Calculated properties

crystal, symmetry, system, functional, remark, result
wurtzite ZnO co-doped with Na (4.17% of cation sites) and Y (4.17% of cation sites), -, "stress-free, one quasi-random Zn44Na2Y2O48 cell", HSE06, not checked against measurements, electromechanical coupling kt² 10.8 %
surface-bound CH3C(CH2)CH3 on aluminum-terminated RuAl(100), -, -, rev-vdW-DF2, -, shortest bond from adsorbate C to surface Al 2.03 Å; longest C-C bond length within the adsorbate 1.56 Å
BI3 adsorbed on Mo(111), -, -, rev-vdW-DF2, -, zero-point energy change on adsorption -0.05 eV; net Bader charge on the adsorbate -0.97 e; work function change on adsorption (one adsorbate per 1.2 nm²) -0.10 eV; highest harmonic wavenumber of the adsorbate 240 cm-1
intact N2 molecule in the interstitial space of amorphous In–Ga–Zn oxide (In/Ga/Zn = 2/3/1), -, "at a site beside a void where it rests at charge 0 as an N2 molecule, with N bonded to no metal, and N bonded to no metal, Fermi level at the conduction band minimum, against N2 gas", HSE06, a learned potential made the glass; not checked against measurements; without dispersion; one site in one model; includes a lasting rearrangement of the glass, formation energy (charge 0) 1.39 eV
a free-standing (001) film of 6 cation layers cut from anatase (I41/amd) TiO2, -, "in-plane lattice relaxed, with areas as cut, bare", HSE06 on r2SCAN+rVV10 geometries, not checked against measurements; the k-mesh can miss a band edge, "electron affinity (from the bulk band edge, mean of both faces) 4.51 eV"
otherwise hydrogen-terminated silicon (001)-(2×1) with one carbon atom just below the adsorption site, -, "reaction Si2H6(g) → SiH3* + SiH3* (dissociative adsorption) at the two atoms of one dimer (bare Si and bare Si), 2.36 nm² cell", transition-state theory on r2SCAN+rVV10, this method missed its lab check on barriers; a lower path may exist, "log10 of the rate constant of crossing the barrier in s⁻¹ (from the adsorbed state, 800 °C) 10.4; log10 of the rate constant of crossing the barrier in s⁻¹ (from the adsorbed state, 1000 °C) 10.7"
B31 NiSi, -, Zn substitutional on Ni (Zn_{Ni}), PBEsol, not checked against measurements, lowest principal value of the elastic dipole (positive if it expands the crystal) 4.3 eV; middle principal value of the elastic dipole (positive if it expands the crystal) 7.1 eV; highest principal value of the elastic dipole (positive if it expands the crystal) 8.3 eV
hydrogenated a-C containing 36 atom % H (C96H54 supercell), -, "one HCl molecule, at one cell's bottleneck, in a ring of 27 C atoms, centred 1.48 Å from the nearest atom of the undisturbed glass, closest contact H to C 1.45 Å", r2SCAN+rVV10, "not checked against measurements; the glass is a bond-switching model; for the intact gas, which may also react with the glass", "barrier to permeation (highest point of the easiest path through the glass, relative to the free gas) 3.49 eV; barrier to diffusion (highest point of the easiest path through the glass, relative to the lowest site) 3.98 eV; zero-point correction to the barrier to permeation 0.07 eV"
solid C12H32N4Si (SMILES CC(C)N[Si](NC(C)C)(NC(C)C)NC(C)C), -, "molecular crystal, space group C2, 1 formula unit per primitive cell", rev-vdW-DF2, -, density 1.086 g/cm³; lattice constant along the unique axis 5.042 Å; lowest optical phonon wavenumber at Γ 53 cm-1
amorphous InGaZnO4, -, "Ga atom (neighbours O at 1.90, 1.90, 1.91 and 1.96 Å; H at 1.90 Å; nearest metal Ga at 3.10 Å; 1.9 Å from the defect) at an O vacancy holding one H (charge +1; as H on metal; the missing O was bonded to 1 In and 2 Ga; nearest metals Ga at 1.9 Å, Ga at 2.1 Å, In at 2.3 Å, Zn at 2.8 Å and Zn at 3.1 Å)", LAK ΔSCF on r2SCAN geometries, "not checked against measurements; a learned potential made the glass; includes a lasting rearrangement of the glass; without the cell's charged background, about 0.2 eV higher per unit of positive charge", core-level Ga 2p binding-energy shift (relative to its element's mean in the defect-free film) 0.06 eV
CoSi, P213, Ge substitutional on Si (Ge_{Si}), PBEsol + defect scattering theory, "not checked against measurements; only the initial slope, as a whole at.% may add far less", residual resistivity in the dilute limit 2.77 μΩ cm per at.%
otherwise unpassivated Si(001)-(2×1) with Ge in the topmost layer, -, "reaction SiH2Cl* → SiH2* + Cl* (decomposition of an adsorbed fragment; the group's Cl moves to a surface Ge atom that is three or more bonds from its site, and its Si atom bonds to a surface Ge atom that is two bonds from its site) at the two atoms of one dimer (Ge-SiH2Cl and Ge-Cl), 2.36 nm² cell", rev-vdW-DF2//r2SCAN+rVV10, not checked against measurements, "reaction energy (to the product, at the best site found) 0.09 eV"
180° wall with an (110) wall plane in the polar o-phase (Pca2_1) of Zr0.75Hf0.25O2, -, "a twin that exchanges a and b, by the operation (b,-a,-c), cations ordered with one Hf in each 12-atom cell", PBEsol, not checked against measurements; the cell's two walls differ, wall energy 488.3 mJ/m²; barrier for the whole wall to move one step (with oxygen staying in its cation tetrahedron) 60.9 mJ/m²
anatase TiO2 with 1 Be for Ti and 1 interstitial Be in 16 formula units, -, "lowest arrangement found, stress-free, space group P1, the ideal anatase cell's axes a ≤ b", LDA, the same calculation in PBEsol on the r2SCAN+rVV10 structure missed its lab check, optical permittivity along a 6.16; optical permittivity along b 6.54; optical permittivity along c 5.93
zinc blende AlN co-doped with 16.7% Ca and 16.7% Zr on the cation sites, -, "stress-free, one quasi-random Al32Ca8Zr8N48 cell", r2SCAN, not checked against measurements, energy relative to the wurtzite phase 74.7 meV per formula unit
gaseous Ru(cod)⁻, -, "doublet, anion of: (1,5-cyclooctadiene)ruthenium", ωB97X-D3(BJ), more diffuse functions might bind the anion more, "Hirshfeld charge on the Ru atom -0.28 e; Hirshfeld charge on the 1,5-cyclooctadiene ligand -0.71 e; Hirshfeld spin population on the Ru atom 0.86; Hirshfeld spin population on the 1,5-cyclooctadiene ligand 0.14"
"Ru(hcp)(0001) / a-Ti3SiN4, about 10 Å, melt-quenched / Ru(hcp)(0001)", -, "the lowest in energy of 3 small samples, listed from the bottom up, close-packed rows parallel", RPBE, the same calculation in r2SCAN missed its lab check; a learned potential made the glass, rigid work of separation (at the weakest rigid cut) 3.01 J/m²; relaxed work of separation (at the weakest rigid cut) 2.11 J/m²; rigid work of separation (between the lower Ru and the Ti3SiN4) 3.01 J/m²; rigid work of separation (between the Ti3SiN4 and the upper Ru) 3.41 J/m²
Zn at the metal/ceramic-type coincidence boundary joining Cu(111) to the Si-terminated (111) face of 3C-SiC, -, "one solute atom per 0.72 nm², matched at 13:9 surface cells, rotated by 13.9°, SiC strained by -1.4% and -1.4%", PBEsol, "the same calculation in r2SCAN missed its lab check; an idealized interface, with no sites tried inside the SiC; the conductor would break within itself first; includes a transfer of charge that parted faces wouldn't have", Rice-Wang change in the work of separation per solute atom (negative if embrittling) (solute on the SiC fracture surface) -0.86 eV
"tungsten (110) (clean starting surface, added fluorine coverage 1.2 nm⁻²)", -, "recoil ejection of F from the surface, kick along the outward normal to the F atom, which has 2 F-W bonds to the surface and is outermost, 0.85 nm² cell at 0 K", r2SCAN molecular dynamics, this method missed its lab check on differences between elements' cohesive energies; the fragment may still share charge with the slab where its flight was stopped, threshold recoil energy 5.16 eV; ratio of the threshold recoil energy to the frozen-atom removal energy 1.01
Si2ON2, Cmc21, Er on Si's site, r2SCAN with HSE06 band edges + a polaron self-interaction correction, such peaks were too low in GaN; this method missed its lab check on levels, emission peak if radiative (electron capture at charge 0) 3.79 eV
reaction of surface-bound Mo(NH2)F2 with one hydrogen adatom that leaves Mo(NH2)F and HF adsorbed on the Mo/N-terminated (001) face of beta-phase Mo2N, -, -, rev-vdW-DF2, this method missed its lab check, activation barrier from the separately adsorbed reactants 1.64 eV
β-Si3N4(0001) surface terminated with 6.0 NH2 and 6.0 NH per nm², -, "band of the rock of CH3 bonded to N (mixed with the antisymmetric N-C stretch of CH3 bonded to N; the 2nd highest in wavenumber of 3 such; 10 modes per cell) at the reacting site after the step N-H* + Hf(NMe2)4 → N-Hf(NMe2)3* + HNMe2, 1.5 nm² cell", r2SCAN+rVV10, such values missed their lab check in r2SCAN+rVV10; the product may have lower forms, harmonic wavenumber of the band's lowest mode 1068 cm-1; harmonic wavenumber of the band's highest mode 1156 cm-1; harmonic wavenumber (as seen by a field normal to the surface) 1131 cm-1; harmonic wavenumber (as seen by a field parallel to the surface) 1119 cm-1
wurtzite AlN co-doped with Mg (25% of cation sites) and Ta (12.5% of cation sites), -, "(0001) film at +3% biaxial strain, one quasi-random Al30Mg12Ta6N48 cell", r2SCAN+rVV10, this method missed its lab check; functionals disagree widely, electromechanical coupling kt² 42.1 %
rutile TiO2, -, "(001) film strained 50% of the way to the lattice of RhO2, space group P42/mnm", PBEsol, not checked against measurements, strain energy relative to the stress-free cell 13.1 meV per formula unit; mean in-plane stress (positive if tensile) -5.1 GPa; imposed biaxial strain (positive if tensile) -1.37 %